DFT results

monoclinic Si₂Se₃S (P2₁, no. 4) was studied in r²SCAN+rVV10, where its density equals 3.48 g/cm³, its E_compound − E_competing phases equals 5 meV/atom and its cohesive energy equals 4.02 eV per atom. Lu8Hf6O23 (P1) (no spin) was studied in r2SCAN meta-GGA, where its density equals 9.92 g/cm³ and its cohesive energy equals 7.49 eV per atom. Within r2SCAN meta-GGA, rhombohedral Be₆BCl₃F₁₂ (R3̄m, no. 166) is found to have a density of 1.88 g/cm³, an E_compound − E_competing phases of 13 meV/atom and a cohesive energy of 5.03 eV per atom. rhombohedral TcAgO₃ (R3̄c, no. 167) was studied in r2SCAN meta-GGA, where its density equals 7.45 g/cm³, its E_compound − E_competing phases equals 135 meV/atom, its cohesive energy equals 4.63 eV per atom and its DOS(E_F) equals 0.34 per eV per atom.